PdPt in Imma; DFT (LDA) (remark: doubtful); density of states N(E) averaged over approximately EF ± 0.4 eV: 1.517 states/eV per atom
Co7AuIn4 in P2/m; DFT-r2SCAN; density of states N(E) averaged over approximately EF ± 0.4 eV: 0.798 states/eV per atom; spin polarization near the Fermi level: -58.30 %; largest atomic spin magnetic moment: 2.240 Bohr magnetons
AgCu2Al in P3m1; PW91; density of states N(E) averaged over approximately EF ± 0.4 eV: 0.260 states/eV per atom
VSSe in P3m1, on the lattice of MoSSe; PBE+D3(BJ); density of states N(E) averaged over approximately EF ± 0.4 eV: 0.486 states/eV per atom; spin polarization near the Fermi level: -12.65 %; largest atomic spin magnetic moment: 0.795 Bohr magnetons
ZnFe2S4 in Fd-3m; revPBE (remark: doubtful); density of states N(E) averaged over approximately EF ± 0.4 eV: 0.741 states/eV per atom; spin polarization near the Fermi level: -84.27 %
RuCo2Ni2Si10 in R3m; DFT-PBEsol; density of states N(E) averaged over approximately EF ± 0.4 eV: 0.287 states/eV per atom
Mn3OF5 in P-1, (001) biaxial strain, ε = +4.5%; DFT-PBEsol (remark: not the ground state); density of states N(E) averaged over approximately EF ± 0.4 eV: 0.187 states/eV per atom; spin polarization near the Fermi level: 99.96 %; largest atomic spin magnetic moment: 4.071 Bohr magnetons; strain energy: 22.21 meV/atom; average in-plane stress (tensile positive): 5.861 GPa
ordered W0.75Mo0.25STe in Pm; r2SCAN+D3(BJ); density of states N(E) averaged over approximately EF ± 0.4 eV: 0.275 states/eV per atom
La4PbSb2 in I-42d, (001) biaxial strain, ε = +0.8%; RPBE (remark: doubtful: the average over energy may be far from the value at the Fermi level itself, and can even change the other way); density of states N(E) averaged over approximately EF ± 0.4 eV: 0.826 states/eV per atom
TaMo3Se8 in P-6m2, (0001) biaxial strain, ε = +0.8%; DFT-PBE (remark: doubtful); density of states N(E) averaged over approximately EF ± 0.4 eV: 0.196 states/eV per atom
ordered TaS0.75Se1.25 in Pm, (001) biaxial strain, ε = +1%; optB88-vdW (remark: doubtful); density of states N(E) averaged over approximately EF ± 0.4 eV: 0.629 states/eV per atom
CrTe2 in Pa-3, non-spin-polarized; DFT-PBEsol (remark: doubtful); density of states N(E) averaged over approximately EF ± 0.4 eV: 1.747 states/eV per atom
MoTe2 in P2_1/m; DFT (LDA); density of states N(E) averaged over approximately EF ± 0.4 eV: 0.377 states/eV per atom
Ti8CN3 in P2/m; DFT-PBE; density of states N(E) averaged over approximately EF ± 0.4 eV: 0.550 states/eV per atom
hexagonal NiTe; DFT-PBE; density of states N(E) averaged over approximately EF ± 0.4 eV: 0.627 states/eV per atom
TaVN2 in P-6, [1-100]–[11-20] shear strain: +3.6%; DFT-PBEsol; density of states N(E) averaged over approximately EF ± 0.4 eV: 0.235 states/eV per atom; strain energy: 6.322 meV/atom; stress in shear: 5.452 GPa
W3NbS8 in P-6m2, +3% biaxial strain in the (0001) plane, other dimensions held; r2SCAN+rVV10 (remark: doubtful); density of states N(E) averaged over approximately EF ± 0.4 eV: 0.185 states/eV per atom
IrRh2Co9 in P-62m, (0001) biaxial strain, ε = +1.5%; DFT-PBE (remark: doubtful: the average over energy may be far from the value at the Fermi level itself, and can even change the other way); density of states N(E) averaged over approximately EF ± 0.4 eV: 1.153 states/eV per atom
WTi3O8 in Cm, (001) biaxial strain, ε = -2.4%; DFT-PBEsol (remark: doubtful: the cell's symmetry or starting geometry may have kept it from a lower structure); density of states N(E) averaged over approximately EF ± 0.4 eV: 0.318 states/eV per atom; strain energy: 29.51 meV/atom; average in-plane stress (tensile positive): 0.507 GPa
Sr4PdPb in Pmn2_1, -3.6% axial strain in the [010] direction; DFT-PBE; density of states N(E) averaged over approximately EF ± 0.4 eV: 0.598 states/eV per atom; strain energy: 3.711 meV/atom; tension-positive uniaxial stress: -0.876 GPa
AuCuSn2 in P3m1; DFT-r2SCAN; density of states N(E) averaged over approximately EF ± 0.4 eV: 0.315 states/eV per atom
AgPd6AuSn4 in C2/m, +2% biaxial strain in the (001) plane, other dimensions held; DFT-PBE; density of states N(E) averaged over approximately EF ± 0.4 eV: 0.354 states/eV per atom
ordered Hf0.25Zr0.25Ti0.5Si2 in Cm, (001) biaxial strain, ε = +1%; AM05; density of states N(E) averaged over approximately EF ± 0.4 eV: 0.290 states/eV per atom
Hf2ZrTaSe8 in P2/m, +1% axial strain in the [010] direction; DFT-PBE (remark: doubtful); density of states N(E) averaged over approximately EF ± 0.4 eV: 0.268 states/eV per atom